Computed values

Compound & Space group & Case & Functional & Result \\
\hline
Zr2Co3Si4 & Cmce & (110) surface, 7.2 Å film & PET-OMat-S (machine-learned potential) & surface formation energy 2.08 J/m² \\
ordered ZnS0.25Te0.75 & I-42m, tetragonal & - & HSE06 & calculated bandgap 2.20 eV \\